First-principles data

When MgZn₂P₂ (magnesium zinc phosphide) in P3̄m1, no. 164 is calculated with HSE06, the calculated VBM–CBM gap is 1.24 eV.

When Ba2InTaO6 in Fm-3m is calculated with HSE06, the calculated VBM–CBM gap is 5.94 eV.

When Pb3Ti2O7 in I4/mmm is calculated with an optimally tuned hybrid with spin-orbit coupling, the calculated VBM–CBM gap is 2.48 eV.

When pyrite-type SiN₂ is calculated with HSE06, the calculated VBM–CBM gap is 6.76 eV.

When BP in Fm3̄m, no. 225 is calculated with HSE06, the calculated VBM–CBM gap is 0.00 eV. When BP (adamantine, F-43m) is measured, the band gap is 2.0 eV (300 K).

When Bi₂Mg₄O₉ (bismuth magnesium oxide) in P3̄c1, no. 165 is calculated with HSE06, the calculated VBM–CBM gap is 2.85 eV.

We ran r2SCAN on MgZr₆O₁₂ (magnesium zirconium oxide) in R3̄, no. 148 and found that its calculated VBM–CBM gap is 0.00 eV.

We ran HSE06 on NaBH4 in Pnma and found that its calculated VBM–CBM gap is 7.85 eV.